DFT results

1. alpha-cristobalite SiO$_2$ (101) surface, single silanol coverage 4.9 /nm², reaction O-SiHCl2* + H2O → O-SiHCl(OH)* + HCl (co-reactant's ligand exchange; following O-H* + SiHCl3 → O-SiHCl2* + HCl; the grafted Si is bonded to one O of the surface), periodic surface cell, 1.63 nm²: r2SCAN+rVV10 (remark: the saddle covers only part of the step) Si-O distance at the transition state (a bond that the reaction forms) 2.43 Å, H-O distance at the transition state (a bond that the reaction forms) 1.90 Å, H-Cl distance at the transition state (a bond that the reaction forms) 2.94 Å, O-H distance at the transition state (a bond that the reaction breaks, shorter of two) 0.96 Å, O-H distance at the transition state (a bond that the reaction breaks, longer of two) 0.97 Å, Si-Cl distance at the transition state (a bond that the reaction breaks) 2.09 Å
2. β-Si3N4(0001) with 6.0 OH and 6.0 NH per nm², etch step (*N)2(*NH)Si(OH) + H2O(g) → (*N)2Si(OH)2···*NH2 (H2O adding across the Si-N back bond (to *NH), with a neighbouring group of the surface as the proton's relay), 1.50 nm² cell: r2SCAN+rVV10 (remark: the surface is metastable, as it has a lower form) Si-O distance at the transition state (a bond that the reaction forms) 1.91 Å, O-H distance at the transition state (a bond that the reaction forms) 1.36 Å, N-H distance at the transition state (a bond that the reaction forms) 1.07 Å, O-H distance at the transition state (a bond that the reaction breaks, shorter of two) 1.10 Å, O-H distance at the transition state (a bond that the reaction breaks, longer of two) 1.56 Å, lower bound on the transition state's imaginary frequency 277 cm-1
3. Si(100)-(2×1), with one OH and one H on each dimer, and every OH on the same side of the row, etch step (*Si)2(*SiH)Si(OH) + H2O(g) → (*Si)(*SiH)Si(OH)2 + *SiH (H2O breaking the Si-Si back bond), 1.18 nm² cell: r2SCAN+rVV10 Si-O distance at the transition state (a bond that the reaction forms) 1.83 Å, Si-H distance at the transition state (a bond that the reaction forms) 2.01 Å, O-H distance at the transition state (a bond that the reaction breaks) 1.06 Å, Si-Si distance at the transition state (a bond that the reaction breaks) 3.13 Å, lower bound on the transition state's imaginary frequency 233 cm-1
4. Si0.5Ge0.5(100)-(2×1), with one H on each dimer atom, etch step (*Ge)(*GeH)(*Si)Si(OH) + H2O(g) + H2O(g) → (*GeH)(*Si)Si(OH)2 + *GeH + H2O(g) (H2O breaking the Si-Ge back bond, with a second H2O as the proton's relay), at the Si that starts bonded to O at 1.66, Si at 2.36, Ge at 2.40 and Ge at 2.47 Å, whose 2.40 Å bond breaks, 1.22 nm² cell: r2SCAN+rVV10 (remark: one random arrangement of the alloy) Si-O distance at the transition state (a bond that the reaction forms) 1.70 Å, O-H distance at the transition state (a bond that the reaction forms) 1.02 Å, Ge-H distance at the transition state (a bond that the reaction forms) 1.81 Å, O-H distance at the transition state (a bond that the reaction breaks, shorter of two) 1.22 Å, O-H distance at the transition state (a bond that the reaction breaks, longer of two) 1.51 Å, Si-Ge distance at the transition state (a bond that the reaction breaks) 3.46 Å